Fe2P-type Pt2Ge, r2SCAN structure by HSE06 + Boltzmann transport with a constant mean free path (remark: the same calculation in r2SCAN missed its lab check; the mean Hall coefficient's sign depends on the scattering that is assumed) => ordinary RH at 295 K (H ∥ a, low-field limit, negative if electron-like) 5.62 ×10⁻¹⁰ m³/C, initial slope dρ_H/dB of the ordinary Hall resistivity at 295 K for B ∥ c (negative if electron-like) -4.61 ×10⁻¹⁰ m³/C, direction-averaged initial slope dρ_H/dB of the ordinary Hall resistivity at 295 K (negative if electron-like) 2.21 ×10⁻¹⁰ m³/C
P at the Σ9 (221)[1-10] symmetric tilt grain boundary in fcc Ir, interstitial, 2.25 solute atoms per nm² by LAK + Landauer transport (remark: the same calculation in r2SCAN missed its lab check on pure metals' clean boundaries; may not be converged) => ΔγGB (specific resistance change from the clean GB) 0.065 fΩ m², specific resistance 0.739 fΩ m², average electron reflection coefficient 58.8 %, area-normalised Landauer conductance, G/A 0.7950 ×10¹⁵ S/m²
non-crystalline Al2O3, reaction Al-O + H2O → Al-OH + H-O of one molecule with one Al-O bond, at one 1.72 Å bond picked for a low transition state, with the attacked Al bonded to 4 O, and the leaving O to 3 Al at angles of 127° and 148° to the bond by r2SCAN on r2SCAN+rVV10 geometries (remark: barely checked against measurements; a learned potential made the glass; other bonds change too; probably about 0.2 eV too low, to judge by coupled cluster on molecules; the search is unsure in glasses with a metal; the attacked bond doesn't fully break; includes a lasting rearrangement of the glass; a higher saddle may lie on the way) => TS energy (relative to the isolated molecule and bare glass) -0.18 eV
first transition state in the aqueous cleavage of the Si-N bond of Si(CH3)(OH)2-NHSiH3 (a cluster model of SiCN) by acid hydrolysis with H3O⁺, 3 further explicit waters, etchant at 1 mol/L, associative path; at this point: Si-O forms by B3LYP-D4/C-PCM => Si–N_LG distance (LG: leaving group) 1.872 Å, imaginary frequency (absolute value) 76 cm-1, bond-forming Si–O distance 2.405 Å, angle of the bond being formed to the leaving-group bond 170 degrees
reaction MoCp(CO)2(NO)* → Mo(cyclo[CCHCHCHCH])(CO)2(NO)* + H* on Mo(321) by optB88-vdW//rev-vdW-DF2 (remark: this method puts whole depositions too far uphill) => reaction energy relative to isolated adsorbed species, without coadsorbate interactions -0.39 eV
a-InGaZnO (In:Ga:Zn = 1:4:1), O atom (of a hydroxyl; neighbours Ga at 1.90 Å (which has 5 O), Ga at 2.00 Å (6 O); H at 0.963 Å; 0.96 Å from the defect) at interstitial H (charge -1; as a hydroxyl; nearest metals Ga at 2.4 Å, Ga at 2.4 Å, Ga at 2.5 Å, In at 2.7 Å and In at 2.9 Å) by LAK ΔSCF on r2SCAN geometries (remark: a learned potential made the glass; metals trap two of the electrons, and in HSE06 such forms are almost never as stable as charge +1; includes a lasting rearrangement of the glass; without the cell's charged background, about 0.2 eV higher per unit of positive charge) => O 1s chemical shift in binding energy, referenced to the average of all O sites in the defect-free film 1.26 eV
an isolated pair of neutral Se and Bi atoms, lowest electronic state found, relative to the separate atoms by scalar-relativistic PBE0 (remark: not checked against measurements; lacks spin-orbit coupling, which matters here) => two-body interaction energy at 1.1 Å separation 159.5 eV, two-body interaction energy at 1.2 Å separation 104.0 eV, two-body interaction energy at 1.3 Å separation 68.45 eV, two-body interaction energy at 1.4 Å separation 44.95 eV, two-body interaction energy at 1.5 Å separation 29.06 eV, two-body interaction energy at 1.6 Å separation 18.17 eV
cleavage of the RuF2–CO bond in gas-phase RuF2(CO) by r2SCAN-D4//ωB97X-D3(BJ) (remark: not checked against measurements) => energy required to break the bond at T = 0 K 1.48 eV